DFT results

Q: What does a mean-field microkinetic model on r2SCAN+rVV10//rev-vdW-DF2 (worse than guessing on published processes) give for thermal ALD of Mo on Mo(110) from Mo(CH2CHCHCH2)3, then HCOOH (doses: 10 Pa for 2 s then 100 Pa for 10 s, with 5 s purges) (remark: this model missed its lab check; the precursor already loosens a ligand as it lands; the model has no sink for the precursor's carbon, so any that stays limits growth; saturation is unsure, as dense layers rebuild the surface; self-limited growth, with solid MoO2 favoured)?
A: The net Mo growth per cycle (400 °C) is 1.5 atoms/nm².